We ran HSE06 hybrid DFT on a neutral Ga monovacancy (V(Ga)) (site 3 of 3) in rhombohedral Ga3AlN4 (gallium aluminum nitride) (space group R3m) (32-atom cell) and found that its calculated widest DOS gap near the Fermi level EF is 1.121 eV, its calculated HOMO-LUMO energy gap ΔEHL is 1.121 eV, its total magnetic moment per cell is 3 μ_B and its maximum local spin moment is 0.679 μ_B. When Al0.25Ga0.75N (alloy) is measured, the optical gap is 4.2 eV (film, nanostructure, 10 K, approximate absorption edge, waveguide layer in GaN quantum dot heterostructure, photoluminescence excitation). We ran DFT-LDA on a (1 1 0) slab of orthorhombic SnGe5 (tin germanide) (space group Cmc21) (12.3 Å film, hydrogen-capped) and found that its ionization energy is 4.50 eV. When a (1 0 1)-oriented tetragonal Rh-Pt-Zn compound Rh4Pt5Zn surface (space group P4/mmm) (5.4 Å film) is calculated with HISS, the N(E) within ~0.2 eV of EF is 0.700 states/eV per atom. We ran DFT (PBEsol) on Hf substituting for Sc (8-fold site) in Sc5Ge3 (space group P63/mcm) (1 in 20) and found that its ΔE_sub is 0.39 eV.